- β-Y2Si2O7 (C2/m), (1 1 0) surface plane, 5.4 Å thin film: HSE06@PBE ionization potential 7.43 eV
- ordered Zr0.5Ti0.5Te2 (P2/m), 2D sheet, 3 layers thick: LDA (VWN) (remark: doubtful: the k-mesh, or the interpolation on it, may be too coarse) mean density of states in a window of roughly ±0.2 eV centred on E_F 0.370 states/eV per atom
- ordered Ta0.5Nb0.5P (Imm2), Ge_P (site 3 of 6), 16.7% Ge doping: RPBE computed energy gap between occupied and unoccupied states 0.000 eV
- NbW (Cmmm), (0 1 0) surface plane, 4.6 Å thin film: DFT (PBE) average nearest-neighbour interatomic distance 2.682 angstrom, film thickness t from the outermost nuclear positions 2.294 angstrom, min. internuclear distance 2.557 angstrom
- NbCu (P6_3/mmc), (10-10) surface plane, 3.4 Å thin film: DFT (PBEsol) mean density of states in a window of roughly ±0.2 eV centred on E_F 2.441 states/eV per atom
- BiSbTe3, 2D sheet: HSE03 EA 4.51 eV
- cubic TaC, neutral V_Ta, 32-atom supercell, Ta-rich conditions: DFT (PBEsol) (remark: doubtful) formation enthalpy 4.61 eV
- Cd2HgSeTe2 (Imm2), (0 1 0) surface plane, 4.6 Å thin film: DFT (LDA) EA 3.81 eV
- LaAc (P4/mmm): r2SCAN+rVV10 (remark: doubtful: the cell and its end members may not have kept one structure) mixing energy relative to Ac and La in the Fm-3m structure 4.509 meV atom⁻¹
- pyrite-type MgTe2 (Pa-3), (1 1 1) surface plane, 8.2 Å thin film: hybrid DFT (HSE06) (remark: doubtful: the step to a band edge, which was taken from another method's bands, may not hold here) vacuum work function 5.01 eV
- tetragonal WSi2, (1 1 0) surface plane, 4.5 Å thin film: DFT (LDA) computed electronic band gap 0.00 eV [measured: WSi2 (hexagonal, P6222): band gap = 0.4 eV (film, from temperature dependence of resistivity, resistivity versus temperature)]
- ordered ZnS0.5Se0.5 (Cm), (0 1 0) surface plane, 3.9 Å thin film: DFT (PBE) computed electronic band gap 3.23 eV